Computed values

Crystal & Space group & Case & Method & Remark & Result \\
\hline
trigonal Pt$_3$NiAl$_5$ & P3m1 & (11$\bar{2}$0) surface, film 8.3 angstroms in thickness & HSE06 & - & workfunction 4.58 eV \\
orthorhombic CoCrAs$_2$ & Pmn2$_1$ & (100) surface, film 5.2 angstroms in thickness & PBEsol & - & surface formation energy 1.65 J/m² \\
tetragonal Rh$_2$CuAl & P4/mmm & gallium at the aluminum position, on 1 of 8 sublattice sites & r2SCAN & - & a-axis lattice constant 4.179 angstrom; c lattice constant 2.963 angstrom; ⟨d$_{NN}$⟩ (dopant site, 8-fold coordination) 2.565 angstrom; ΔV/V (per-atom volumes) 0.138 % \\
Cd5SSe4 & I-4 & (100) surface, 14.3 Å film & vdW-DF2 & doubtful: it includes the strain energy of another functional's geometry & surface formation energy 0.65 J/m² \\